Simulation summary

compound  symmetry  case  theory  ΔE_f [eV]
orthorhombic CdZn2S2Se  Imm2, #44  neutral Cd antisite on the Zn site (CdZn) (next to 4 S), 30-atom simulation cell, with respect to the elemental phases  PET-OMAD-S (machine-learned potential)  0.37